At the r2SCAN level, Ni4Pt3Zn (C2, #5) shows a Ni 3d partial density of states at the Fermi level per eV per Ni atom of 1.32, a Pt 5d partial density of states at the Fermi level per eV per Pt atom of 0.61 and a Zn 3d partial density of states at the Fermi level per eV per Zn atom of 0.011.